L10 TiGa by PBEsol (remark: without LO-TO splitting) => top optical phonon 273 cm-1